First-principles data

rhombohedral AlGaO3 (space group R3c, #161)
functional: PBE+D4
remark: doubtful: it includes the strain energy of another functional's geometry
energy of formation: -2.53 eV/atom

rhombohedral B2NP(11-20) surface (space group R3m, #160), 8.7 Å film
functional: hybrid DFT (HSE06)
ionization energy: 5.25 eV

monoclinic ordered Ga0.125Al0.875As0.5Sb0.5 (space group Cm, #8), Cd_Al (site 3 of 7), 14.3% Cd
functional: DFT (r2SCAN)
calculated gap between filled and empty levels: 0.000 eV

trigonal Co3Ni2Ru(11-20) surface (space group P3m1, #156), 3.8 Å film
functional: DFT-PBEsol
net moment: 1.15 μB/atom

Nb8As3P5 (space group Cm)
functional: DFT-PBEsol
density of states within about 0.4 eV of the Fermi level: 0.265 states/eV per atom

monoclinic ordered LiTa0.5Nb0.5O3 (space group C2, #5)
functional: hybrid DFT (HSE06)
remark: doubtful: it includes the strain energy of another functional's geometry
energy of mixing from LiNbO3 and LiTaO3 in the C2/m structure: 0.787 meV/atom

trigonal As3GaIn2 (space group P3m1, #156)
functional: DFT (LDA)
energy of formation: -0.21 eV/atom

orthorhombic PdPtSi (space group Amm2, #38), neutral Pd_Pt (4-fold site), 36-atom cell, from the pure elements
functional: DFT-PBEsol
defect formation energy: -0.03 eV